Computed values

Within DFT-r2SCAN, the silver–vacancy complex (Ag_Zn–V_S) in sphalerite (SZn) is found to have a metastable E(0/+1) - E_VBM of 1.56 eV and a metastable acceptor ionization energy (-1/0) of 0.48 eV.
Within r2SCAN+rVV10 with HSE06 band edges, W on Nb's site in KCu2NbSe4 (Ama2) (in the growth that favours it most) is found to have a formation energy with the Fermi level at midgap of 0.60 eV.
Cu at infinite dilution in cubic C3Y2 (I-43d, cubic) was studied in DFT-r2SCAN (remark: it replaces C; with a chemical potential of -0.32 eV for the replaced atom), where its solution energy referenced to the solute's elemental chemical potential equals 1.69 eV.
The gallium self-interstitial (Ga_i) in rhombohedral AlGaO3 (R32, rhombohedral) was studied in r2SCAN with HSE06 band edges (remark: further charges may be stable), where its E(+1/+3) - E_VBM equals 4.47 eV and its E_CBM - E(+1/+3) equals 1.55 eV.
Within DFT-r2SCAN, the niobium–nitrogen complex (Nb_Hf–N_i) in monoclinic HfO2 (remark: Nb_Hf–N_i can rearrange into a lower defect) is found to have an E(+3/+4) - E_VBM of 0.33 eV, an E(+2/+3) - E_VBM of 0.81 eV and an E(0/+2) - E_VBM of 1.42 eV.
Within DFT-r2SCAN, a neutral strontium-site vacancy (V_Sr) in tetragonal As2Fe2Sr (I4/mmm, tetragonal) (Sr-rich) is found to have a formation energy of 3.16 eV.
Within r2SCAN+rVV10, a random alloy of Hg0.486Mg0.514Te (F-43m) is found to have a cell volume per atom of 34.0 Å^3/atom.
Nitrogen substituting for sulfur (N_S) in triclinic GaPS3Se (P1, triclinic) (site 1a at 0.36 0.86 0.26) was studied in r2SCAN with HSE06 band edges (remark: further charges may be stable), where its emission bandwidth at 300 K for electron capture by a center of charge 0 equals 0.46 eV.
Within DFT-r2SCAN, tetragonal Ba4O5Sr (I4/m, tetragonal) is found to have a first-neighbor distance r(Sr–O) of 2.61 Å and a first-neighbor distance r(Ba–O) of 2.72 Å.
A self-trapped electron in CaAg2O4 (I41/a) was studied in DFT-r2SCAN (remark: no self-trapped carrier was found), where its self-trapping energy equals 0.00 eV.
Within DFT-r2SCAN, the (110) antiperovskite Fe3NRh surface (Pm-3m, cubic) (half a plane of Fe termination above FeRhN) is found to have a WF of 4.25 eV.
Within DFT-HSE06, the (102) tetragonal Bi2ClO4Tm surface (P4/mmm, tetragonal) (O termination above O and Bi, from the bulk band edges) (remark: 4f levels left out) is found to have an ionisation energy of 6.42 eV.